Calculated properties

When the (11-20) surface plane of NaBiSeTe in R3m (film thickness 6.5 Å) is calculated with HSE06, the electron affinity is 3.89 eV.

When the (110) surface plane of B2 NiAl in Pm-3m (film thickness 6.1 Å) is calculated with PBE, the surface energy is 1.58 J/m2.

We ran PBE on a phosphorus substitutional on carbon in TaSiC2 in P-4m2 (1 in every 16 substituted) and found that its substitution energy is -0.26 eV.

When a neutral In-on-P antisite in CuPt-ordered In2PAs in R3m (28-atom cell, from the pure elements) is calculated with r²SCAN, the defect formation energy is 2.57 eV.